Calculated properties

orthorhombic SrCuO2 in Cmcm, #63, (001) surface, d_slab = 6.0 Å / PBE / near-Fermi-level density of states (DOS, window half-width ≈ 0.2 eV) 0.728 states/eV per atom
cubic Cs2PtH6 in Fm-3m, #225, (110) surface, d_slab = 6.3 Å / PBEsol / ionization potential (IP) 5.07 eV
Al5PAs4 in R3m / HSEsol / calculated lowest direct bandgap 2.661 eV
orthorhombic MgCd2Te3 in Imm2, #44, Ga substitutional on Mg (GaMg), 1 out of 5 / PBEsol / lattice parameter a 4.574 Å / lattice parameter b 13.81 Å / c lattice constant 6.459 Å / doped-site bond distance d_avg, averaged over the 4 nearest neighbours 2.755 Å / relative change in volume per atom 0.197 %